Computed values

[PET-OMat-S (machine-learned potential)] In3B2As4Sb (P1), Se substituting for As (site 2 of 4), 1 in 16: substitution energy E_sub = -0.54 eV
[PBEsol] monoclinic Ca₂MgCo₂ (C2/m, #12): compression modulus = 57 GPa
[vdW-DF3-opt2] tetragonal Y₄PtIn₃ (P4/mmm, #123): electronic DOS in a window of about ±0.2 eV centered on the Fermi energy = 0.642 states/eV per atom
[HSE12s] HfZrIr2W2 (Imm2): theoretical Eg = 0.00 eV